Simulation summary

I substituting for Se (next to 4 Cd) in Cd3Hg3S4Se2 (P3m1) (1 in 6) was studied in SCAN+rVV10 (remark: doubtful: it includes the strain energy of another functional's geometry), where its substitutional energy equals 0.57 eV. Within HSE06, a B substitutional on C (B_C) (next to 3 Ta and 3 Zr) in Zr2TaC2N (P3m1) (1 in 8) is found to have a substitutional energy of 0.38 eV. A F substitutional on O (F_O) (site 11 of 14) in La2Si2O7 (P1) (1 in 28) was studied in SevenNet-0 (machine-learned potential), where its substitutional energy equals 0.50 eV. A Si substitutional on As (Si_As) (site 1 of 2) in Al3PAsSb (P3m1) (1 in 8) was studied in PBEsol, where its substitutional energy equals 1.50 eV. Within r²SCAN, a F substitutional on O (F_O) (site 2 of 2) in trirutile Ta2VO6 (1 in 24) (remark: not the ground state) is found to have a substitutional energy of 0.75 eV. Within LDA, a S substitutional on O (S_O) (site 2 of 3) in huntite CaMg3C4O12 (1 in 24) (remark: doubtful: it includes the strain energy of another functional's geometry) is found to have a substitutional energy of 4.71 eV. Within r²SCAN, a Sn substitutional on Ga (Sn_Ga) (next to 3 As and 1 Sb) in In2GaAs2Sb (P1) (1 in 6) is found to have a substitutional energy of 0.92 eV. Within PET-OMat-S (machine-learned potential), a P substitutional on N (P_N) in FeRhCo2N (P2/m) (1 in 6) is found to have a substitutional energy of 0.77 eV. A Sn substitutional on Ga (Sn_Ga) in L12 ScGa3 (1 in 24) was studied in r²SCAN, where its substitutional energy equals 0.70 eV. Within MS0, an I substitutional on S (I_S) in TiS (P-6m2) (1 in 27) (remark: doubtful: it includes the strain energy of another functional's geometry) is found to have a substitutional energy of 3.80 eV. A Bi substitutional on Ge (Bi_Ge) in La4GeAs2 (I-42d) (1 in 4) was studied in HSE06, where its substitutional energy equals -0.19 eV. A P substitutional on As (P_As) (next to 3 Al and 1 In) in In2Al2AsSb3 (Cm) (1 in 6) was studied in mBEEF (remark: doubtful: it includes the strain energy of another functional's geometry), where its substitutional energy equals 0.22 eV.